Computed values

Q: What does Boltzmann equation in r²SCAN+U give for CuHg3O4 (space group P-4) (temperature: 300) (remark: without scattering by spins)?
A: The κl,avg at T = 300 K from r²SCAN+U is 1.63 W m-1 K-1, the lowest directional κL at 300 K (r2SCAN+U, phonon BTE) is 0.69 W m-1 K-1 and the r2SCAN+U Boltzmann-transport phonon thermal conductivity anisotropy factor (highest/lowest direction) at T = 300 K is 3.05.

Q: What does Boltzmann equation in r²SCAN+U give for K4Cu2O3 (space group P-1) (temperature: 300)?
A: The κl,avg at T = 300 K from r²SCAN+U is 0.93 W m-1 K-1, the lowest directional κL at 300 K (r2SCAN+U, phonon BTE) is 0.69 W m-1 K-1, the r2SCAN+U Boltzmann-transport phonon thermal conductivity anisotropy factor (highest/lowest direction) at T = 300 K is 1.86, the mean relative phonon linewidth at 300 K (BTE, r2SCAN+U) is 5.68 % and the off-diagonal share of the phonon thermal conductivity at 300 K in an r2SCAN+U BTE calculation is 38.63 %.

Q: What does Boltzmann equation in r²SCAN+U give for Ba2PtTiO6 (space group Fm-3m) (temperature: 300)?
A: The κl,avg at T = 300 K from r²SCAN+U is 7.30 W m-1 K-1, the lowest directional κL at 300 K (r2SCAN+U, phonon BTE) is 7.34 W m-1 K-1, the r2SCAN+U Boltzmann-transport phonon thermal conductivity anisotropy factor (highest/lowest direction) at T = 300 K is 1.00, the mean relative phonon linewidth at 300 K (BTE, r2SCAN+U) is 2.09 % and the off-diagonal share of the phonon thermal conductivity at 300 K in an r2SCAN+U BTE calculation is 5.31 %.

Q: What does Boltzmann equation in r²SCAN+U give for orthorhombic NiMgB8O14 (space group Amm2) (temperature: 300) (remark: without scattering by spins)?
A: The κl,avg at T = 300 K from r²SCAN+U is 30.2 W m-1 K-1, the lowest directional κL at 300 K (r2SCAN+U, phonon BTE) is 28.09 W m-1 K-1 and the r2SCAN+U Boltzmann-transport phonon thermal conductivity anisotropy factor (highest/lowest direction) at T = 300 K is 1.18.

Q: What does Boltzmann equation in r²SCAN+U give for Na2PbNiO4 (space group P2/m) (temperature: 300) (remark: without scattering by spins)?
A: The κl,avg at T = 300 K from r²SCAN+U is 5.69 W m-1 K-1, the lowest directional κL at 300 K (r2SCAN+U, phonon BTE) is 3.53 W m-1 K-1 and the r2SCAN+U Boltzmann-transport phonon thermal conductivity anisotropy factor (highest/lowest direction) at T = 300 K is 2.10.

Task: estimate the Boltzmann equation in r²SCAN+U result for Hf3V4O16 (space group I-42d) (temperature: 300).
Answer: κl,avg at T = 300 K from r²SCAN+U 1.72 W m-1 K-1, lowest directional κL at 300 K (r2SCAN+U, phonon BTE) 1.69 W m-1 K-1, r2SCAN+U Boltzmann-transport phonon thermal conductivity anisotropy factor (highest/lowest direction) at T = 300 K 1.07, r2SCAN+U average phonon linewidth-to-frequency ratio at 300 K 4.0 % and off-diagonal share of the phonon thermal conductivity at 300 K in an r2SCAN+U BTE calculation 41.58 %

Q: What does Boltzmann equation in r²SCAN+U give for rhombohedral ScCrB2O6 (space group R-3) (temperature: 300) (remark: without scattering by spins)?
A: The κl,avg at T = 300 K from r²SCAN+U is 24.7 W m-1 K-1, the lowest directional κL at 300 K (r2SCAN+U, phonon BTE) is 21.05 W m-1 K-1 and the r2SCAN+U Boltzmann-transport phonon thermal conductivity anisotropy factor (highest/lowest direction) at T = 300 K is 1.26.

Task: estimate the Boltzmann equation in r²SCAN+U result for monoclinic CuO (space group C2/c) (temperature: 300) (remark: without scattering by spins).
Answer: κl,avg at T = 300 K from r²SCAN+U 54.9 W m-1 K-1, lowest directional κL at 300 K (r2SCAN+U, phonon BTE) 37.67 W m-1 K-1 and r2SCAN+U Boltzmann-transport phonon thermal conductivity anisotropy factor (highest/lowest direction) at T = 300 K 1.95